First-principles data

DFT-r2SCAN gives a neutral Ni monovacancy (V_Ni) (16-fold site) in Ni5Ta (F-43m, no. 216) (24-atom cell) a DOS within ~0.4 eV of EF of 0.818 states/eV per atom.
DFT (LDA) predicts that a (0001) slab of Al4Pt2Co (R-3m, no. 166) (20.3 Å film) has a surface energy per unit area of 1.6 J m-2.
DFT-PBEsol predicts that an I dopant on a Te site (I_Te) (site 2 of 2) in a sheet of Mo5S7SeTe2 (16.7% I) (remark: doubtful) has an E_vac − E_CBM of 4.2 eV.
mBEEF predicts that a Ba dopant on a Na site (Ba_Na) in ThNa2Rb2O4 (C2/m, no. 12) (1 in 6) (remark: doubtful: it includes the strain energy of another functional's geometry) has an energy of substitution of -0.1 eV.
r2SCAN+D3(BJ) gives Ag4Y4SeS3Te4 (Pm, no. 6) an average volume per atom of 26 Å³ per atom.
r2SCAN+D3(BJ) gives As3PTe6 (Cm, no. 8) an average volume per atom of 28 Å³ per atom.
DFT-HSE06 predicts that a (010) slab of AlInTe3 (P21/c, no. 14) (4.1 Å film) has a calculated Eg^dir of 2.475 eV.
DFT (LDA) predicts that a neutral Mg monovacancy (V_Mg) (site 1 of 3) in Zn3Cd2Mg3O8 (Cm, no. 8) (32-atom cell) has a net spin magnetization integrated over the cell of 0.000 Bohr magnetons and a maximum spin magnetic moment on a single atom of 0.000 Bohr magnetons.
r2SCAN+SOC gives an In dopant on a Si site (In_Si) in Ga3Sc4Si (Pmm2, no. 25) (1 in 4) a DOS within ~0.4 eV of EF of 0.681 states/eV per atom.
DFT-HSE06 predicts that neutral Cu at an interstitial site (Cu_i) in MnHf2Ba3O9 (P-3m1, no. 164) (30-atom cell, from the pure elements) (remark: doubtful: it includes the strain energy of another functional's geometry) has an E_form of 3.6 eV.
MACE-MPA-0 (machine-learned potential) gives Ag3Au4La2 (Fmmm, no. 69) an E_form of -0.5 eV/atom.
DFT-PBEsol predicts that a neutral Pt-on-W antisite (next to 4 Cu and 8 Pt) in W2CoPt4Cu (P4/mmm) (32-atom cell) has a DOS within ~0.4 eV of EF of 1.052 states/eV per atom, a net spin magnetization integrated over the cell of 0.000 Bohr magnetons and a maximum spin magnetic moment on a single atom of 1.199 Bohr magnetons.